DFT results

compound, space group, system, method, result
Ba2Ca2TiRuO8, Amm2, -, SevenNet-l3i5 (machine-learned potential), highest zone-centre vibration of the computed cell 735.5 cm⁻¹
(10-10)-oriented L11 CoPt surface, -, 4.7 Å film, GGA-PBE, density of states within about 0.2 eV of the Fermi level 1.280 states/eV per atom; spin polarisation near the Fermi level -69.62 %; largest spin moment on one atom 2.010 μB